{"formula": "CoNi3Cu4", "sg": "Cmm2", "xc": "HISS", "D(E) averaged from about 0.2 eV below to about 0.2 eV above E_F [states/eV per atom]": 0.257, "spin polarization near E_F [%]": -13.06, "largest atomic spin magnetic moment [μ_B]": 2.061}
{"formula": "tetragonal Ir5Ni2", "sg": "#139", "case": "at 2 GPa", "xc": "optPBE-vdW", "D(E) averaged from about 0.2 eV below to about 0.2 eV above E_F [states/eV per atom]": 1.139}